First-principles data

a free-standing (001) film of 6 cation layers cut from tetragonal (P42/nmc) Hf0.5Zr0.5O2, indexed on a 3.6 × 3.6 × 5.2 Å cell, Hf and Zr in alternate planes, with 1 H2O taken up on each face per 26 Å² cell / LDA on r²SCAN+rVV10 geometries (remark: not checked against measurements; the film left that phase as it relaxed, and what it became depends on the search; sensitive to the arrangement of H) / magnitude of the vacuum potential step across the slab: 0.17 eV
a free-standing (011) film of 8 cation layers cut from monoclinic (P21/c) ZrO2, with 1 HCl taken up on each face per 38 Å² cell / r²SCAN+rVV10 (remark: not checked against measurements; sensitive to the arrangement of H) / magnitude of the vacuum potential step across the slab: 0.00 eV / ionisation energy minus that of the adsorbate-free film (taken from the bulk valence band edge, mean of both sides): 1.71 eV
a free-standing (110) film of 8 cation layers cut from polar orthorhombic (Pca21) HfO2, polar axis c, with 1 H2O taken up on each face per 36 Å² cell / LDA on r²SCAN+rVV10 geometries (remark: not checked against measurements; sensitive to the arrangement of H) / magnitude of the vacuum potential step across the slab: 0.01 eV